DFT results

- AlNbMn₂ (P4/mmm, tetragonal): r²SCAN magnitude of CQ(Nb) 15.3 MHz, highest Nb NQR frequency 2.55 MHz, electric field gradient Vzz at Al 1.65 ×10²¹ V/m², Al quadrupolar asymmetry parameter ηQ 0.00, magnitude of CQ(Al) 5.84 MHz, highest Al NQR frequency 1.75 MHz